DFT results

Within OFR2, In substituting for Zn (site 1 of 2) in Zn2SnGeN4 [I-4] (1 in 8) is found to have a calculated maximum gap around the Fermi energy of 0.535 eV and a calculated gap between the highest occupied and lowest unoccupied levels of 0.000 eV. The point defect Hg_Cd in cinnabar-type cadmium(II) telluride [P3₁21] (1/12 substitution) was studied in r²SCAN0, where its calculated maximum gap around the Fermi energy equals 1.554 eV and its calculated gap between the highest occupied and lowest unoccupied levels equals 1.554 eV. In the lab, undoped CdTe (zincblende, F-43m) shows a band gap of 1.4 eV.